an N dangling bond (backed by two Si) near the interface of Si3N4 on the polar faces of Al0.25Ga0.75N, 2.4 Å into the amorphous Si3N4 from interface 2, the N face, (000-1), of Al0.25Ga0.75N against Si3N4, total charge 0, reaction: N-H + H′2 → N-H′ + HH′ by RPBE (remark: one path at one site in one model; an end point may not be fully relaxed; the path dips below its end; not checked against measurements) → product-state energy referenced to the isolated neutral passivated defect and gaseous H2 0.78 eV